Calculated properties

With r2SCAN, we obtain for VMo$_5$ (#65) a plasma energy ħω_p of 7.16 eV, a Fermi velocity v$_F$ (rms) of 7.85 ×10⁵ m/s, a λ × ρ$_0$ of 7.96 ×10⁻¹⁶ Ω m², a smallest principal plasma frequency of 6.94 eV, a maximum plasma energy ħω_p of 7.37 eV and a best-axis ρλ of 7.69 ×10⁻¹⁶ Ω m². With r²SCAN+U, we obtain for Cs$_2$KMo$_3$F$_{12}$ (#166) an avg. spin mag. moment per Mo (own + induced) of 3 μ_B. With r2SCAN, we obtain for Ni$_2$CoSi (#123) a plasma energy ħω_p of 1.46 eV, a Fermi velocity v$_F$ (rms) of 1.67 ×10⁵ m/s, a λ × ρ$_0$ of 46.8 ×10⁻¹⁶ Ω m², a smallest principal plasma frequency of 0.68 eV, a maximum plasma energy ħω_p of 1.72 eV and a best-axis ρλ of 33.6 ×10⁻¹⁶ Ω m². With r2SCAN, we obtain for Y$_2$ScB$_6$ (#55) a spectral reflectance R(λ) at 450 nm of 43 %, a spectral reflectance R(λ) at 550 nm of 43 %, a spectral reflectance R(λ) at 633 nm of 41 % and a spectral reflectance R(λ) at 650 nm of 42 %. Calculations on the chromium ruthenium oxide CrRuO4 (I41md) with r²SCAN+U yield a Cr 3d partial density of states at the Fermi level per eV per Cr atom of 0.072, a Ru 4d partial density of states at the Fermi level per eV per Ru atom of 0.22 and an O 2p partial density of states at the Fermi level per eV per O atom of 0.022. With HSE06, we obtain for Ba$_2$Cu$_2$F$_7$ (#2) a computed band gap of 0.7 eV. Calculations on Pt5Cu2Al (Pbam) with r2SCAN yield a CIELAB lightness of 84, a CIE a* of 1, a b* value of 4 and a C* of 4. Calculations on La$_2$SnSe$_5$ (#55) with r²SCAN+rVV10 yield a Sn–Se nearest-neighbor distance of 2.70 angstrom and a La–Se nearest-neighbor distance of 2.97 angstrom.